Q: What does r²SCAN+SOC give for LaIr (P63/mmc, no. 194)?
A: The mean atomic volume is 25 Å3/atom.

Q: What does r²SCAN+SOC give for a neutral C interstitial in AuCu2 (P63/mmc) (36-atom cell, Cu-rich) (remark: doubtful: it includes the strain energy of another functional's geometry)?
A: The formation enthalpy is 3.2 eV.

Q: What does LDA give for a (110)-oriented surface of Mn3Pt2Ni5 (Pmmm, no. 47) (8.4 Å film) (remark: doubtful: it includes the strain energy of another functional's geometry)?
A: The surface energy σ is 2.6 J/m².

Q: What does PBEsol give for a (11-20)-oriented surface of Ca2Cu3 (P-3m1, no. 164) (8.2 Å film)?
A: The mean density of states in a window of roughly ±0.2 eV centred on EF is 0.569 states/eV per atom.

Q: What does LDA give for a (001)-oriented surface of TiNb4C4 (I4/m, no. 87) (4.4 Å film) (remark: doubtful)?
A: The WF is 3.8 eV.

Task: estimate the MGGAC result for the neutral P_i defect in B4PAs2Sb (Pmm2, no. 25) (64-atom cell).
Answer: net spin magnetic moment per cell 0.978 μB and maximum site-projected spin moment 0.115 μB

Q: What does HSE06 give for Be substituting for Cd in zinc-blende CdS (F-43m) (1 in 16)?
A: The calculated widest band gap in the vicinity of the Fermi level is 2.304 eV and the calculated E_gap (HOMO-LUMO) is 2.304 eV.
Experimentally, undoped CdS (sphalerite, F-43m) has a band gap of 2.42 eV (298 K).

Q: What does r²SCAN give for the N_O defect in La5Si3O (Fmmm, no. 69) (1 in 4) (remark: doubtful: the cells may differ in a second way, such as a distortion that only some of them made, so their differences needn't come from the stated change)?
A: The cell parameter a is 11.47 Å, the b-axis lattice constant is 11.47 Å and the lattice parameter c is 14.37 Å.

Q: What does r²SCAN give for Ga substituting for Si (6-fold site) in BaSi4O9 (P-6c2) (1 in 8)?
A: The substitutional energy is 5.0 eV.

Task: estimate the r²SCAN result for the Al_Ni defect in LaRhNiP2 (Cmme, no. 67) (1 in 6).
Answer: cell parameter a 5.871 Å, b-axis lattice constant 5.891 Å, lattice parameter c 9.451 Å, ⟨dNN⟩ (dopant site, 5-fold coordination) 2.442 Å and lattice volume change on a per-atom basis 1.893 %

Q: What does HSE06 give for a (11-20)-oriented surface of Pd2NiSn4 (R-3m, no. 166) (10.5 Å film)?
A: The mean density of states in a window of roughly ±0.2 eV centred on EF is 0.420 states/eV per atom.

Q: What does rMS-RPBEl give for Pd substituting for Ni (site 1 of 2) in Ni3V2O8 (Cmce) (1 in 6)?
A: The maximum site-projected spin moment is 1.607 μB.

Task: estimate the PBEsol result for RbCrSe2 (R-3m, no. 166) (remark: without LO-TO splitting).
Answer: highest phonon wavenumber at q = 0 (without LO–TO splitting) 255 1/cm

Task: estimate the PET-OMat-S (machine-learned potential) result for the neutral V_Cs defect (17-fold site) in CsSiTe3 (Cc, no. 9) (40-atom cell, from the pure elements).
Answer: formation enthalpy 2.4 eV

Task: estimate the r²SCAN result for the Zn_Ti defect (site 2 of 2) in TiAl3 (I4/mmm, no. 139) (12.5% Zn).
Answer: cell parameter a 3.884 Å, lattice parameter c 33.09 Å, ⟨dNN⟩ (dopant site, 12-fold coordination) 2.836 Å and lattice volume change on a per-atom basis 0.170 %

Q: What does PBEsol give for a (100)-oriented film of Ta2Al3 (about 9 Å thick, with Ru for the outermost Al)?
A: The mean NN distance is 2.584 Å, the thickness between the outermost atoms is 7.892 Å and the distance from a substituted site to the nearest host atom in the film is 2.494 Å.

Q: What does HSE06 give for a (10-10)-oriented surface of Ti2CuAl3 (P63/mmc, no. 194) (13.3 Å film)?
A: The calculated bandgap energy is 0.0 eV.

Q: What does r²SCAN+D3(BJ)-ATM give for a (100)-oriented surface of Zr2TiO6 (P42/mnm, no. 136) (9.5 Å film)?
A: The surface energy σ is 1.3 J/m².

Task: estimate the HSEsol result for a (311)-oriented surface of fluorite CaF2 (8.2 Å film).
Answer: ionisation energy 8.5 eV
When CaF2 (Fm-3m) is measured, the ionisation energy is 11.96 eV (printed as work function, Fermi energy plus half the gap).

Task: estimate the HISS result for the (101) surface of Mg5LaAg4 (P4/mmm) (9.7 Å film).
Answer: WF 3.5 eV

Q: What does r²SCAN+SOC give for a (100)-oriented surface of Au3Ag8 (C2/m, no. 12) (4.4 Å film)?
A: The WF is 4.5 eV.

Q: What does HSE06 give for a (11-20)-oriented surface of MgLaPdAg (R3m, no. 160) (9.3 Å film)?
A: The WF is 3.4 eV.

Q: What does vdW-DF3-opt2 give for the Ir_Ti defect in L12 TiPt3 (1 in 8) (remark: doubtful)?
A: The mean density of states in a window of roughly ±0.4 eV centred on EF is 0.727 states/eV per atom.

Task: estimate the PBEsol result for the Ge_P defect (site 1 of 2) in α-P3N5 (C2/c, no. 15) (1 in 12) (remark: doubtful: the moment doesn't fit the electron count, so bands are partly filled on this k-mesh).
Answer: net spin magnetic moment per cell 0.871 μB and maximum site-projected spin moment 0.124 μB

Q: What does HSE06 give for the Sc_La defect in LaBi2AlO6 (R3, no. 146) (1 in 4)?
A: The calculated widest band gap in the vicinity of the Fermi level is 4.024 eV and the calculated E_gap (HOMO-LUMO) is 4.024 eV.

Task: estimate the WC result for a sheet of Nb2Pt2Se3STe4 (remark: doubtful: the cells may differ in a second way, such as a distortion that only some of them made, so their differences needn't come from the stated change).
Answer: mean density of states in a window of roughly ±0.4 eV centred on EF 0.464 states/eV per atom

Q: What does r²SCAN give for the (010) surface of CoPt3Ni2 (Cmmm) (17.0 Å film)?
A: The net magnetic moment μ is 0.8 μB per atom.

Task: estimate the HLE17 result for BaHOBr (Pnma, no. 62).
Answer: calculated bandgap energy 6.0 eV

Q: What does OFR2 give for the Hf_Ni defect in face-centered cubic Ni (1 in 27) (remark: doubtful: it includes the strain energy of another functional's geometry)?
A: The substitutional energy is -1.1 eV.

Task: estimate the vdW-DF2 result for an isolated sheet of Pt3NiO8 (R-3m, no. 166) (1 layer).
Answer: calculated bandgap energy 0.8 eV

Q: What does HSE06 give for Ba3Hf3AsP5 (Cm)?
A: The mean atomic volume is 25 Å3/atom.

Q: What does mBEEF give for a (100)-oriented surface of BaHAt (P4/nmm, no. 129) (9.4 Å film)?
A: The ionisation energy is 5.0 eV.